Computed values

Compound	Symmetry	Case	Functional	Remark	Result
Pb3CdZr5	P63/mcm	-	DFT-HSE06	doubtful: it includes the strain energy of another functional's geometry	formation energy from the elements -0.35 eV/atom
Ga5P3Sb2	Imm2	(010) surface, 10.1 Å film	MS-B86bl	-	E_vac − E_CBM 3.98 eV
LaSe2	Immm	-	MACE-MPA-0+D3(BJ) (machine-learned potential)	-	atomic volume 28.1 Å³ per atom
Y8Sb3Te4S	R-3m	Mn_Sb, 1 in 6	MS0	-	N(E) within ~0.4 eV of EF 0.421 states/eV per atom
AlGa3Ba	I4mm	-	DFT-PBEsol	-	lowest zone-center optical phonon frequency (negative if imaginary) 62.41 cm-1
TaTi(100) surface	Cmmm	4.6 Å film	DFT-HSE06	doubtful	N(E) within ~0.2 eV of EF 1.199 states/eV per atom
Al6IrLa	P4/mmm	neutral Al_i, 32-atom cell	DFT (LDA)	-	N(E) within ~0.4 eV of EF 0.336 states/eV per atom
InCu2SeS2	Cc	-	DFT-PBEsol	-	N(E) within ~0.4 eV of EF 0.451 states/eV per atom; GH 22.54 GPa; isotropic Young's modulus in the Voigt–Reuss–Hill (VRH) scheme 61.65 GPa; νH 0.368; polycrystalline P-wave velocity 4.533 km/s; speed of sound (shear waves, polycrystal) 2.074 km/s